crystal & case & theory & remark & result \\
\hline
single boron atom substituted into the tungsten lattice 4.6 Å beneath the (100) face & B does not stay on-site when relaxed & rev-vdW-DF2 & this method missed its lab check on pure metals & substitutional incorporation energy (B source: gaseous BH$_3$ minus 3/2 H$_2$, W sink: crystalline W) 1.91 eV \\
adsorbate-free W(110) against non-crystalline Si$_3$N$_4$ with 4.3 NH$_2$ and 4.3 NH per square nanometre & initial uptake of bis(cyclopentadienyl)dimethylhafnium after the inhibitor aniline (100 Pa; a layer with a one-molecule gap in each cell wherever it stays), precursor gas at 10 Pa & transition-state theory on r2SCAN+rVV10 (no better than guessing on published processes) & this method missed its lab check on sticking probabilities; first steps on ideal surfaces, not a film's selectivity; one patch of a glass that a learned potential made; the slab has a lower form; this approach missed its lab check on selectivity; uptake on W(110) is rough & log10 of the ratio of the uptake rate on W(110) to that on Si$_3$N$_4$ at 150 °C 8.1 \\
a-InGaZnO (In:Ga:Zn = 10:1:1) & O atom (bonded to 4 In at 2.05 to 2.62 Å), quenched sample no. 3, free of defects & DFT (r2SCAN) & such values missed their lab check; a learned potential made the glass & ¹⁷O quadrupole coupling constant (C_Q) 3.87 MHz; η (EFG) 0.47 \\
TiO$_2$ in its rutile form & P42/mnm film in (001) orientation, strained -1% along both in-plane directions & DFT (PBEsol) & not checked against measurements & lowest Γ-point optical phonon frequency (24-atom cell, no LO-TO splitting) 33 cm-1; frequency of the highest zone-center optical mode (24 atoms per cell, no LO/TO splitting) 812 cm-1 \\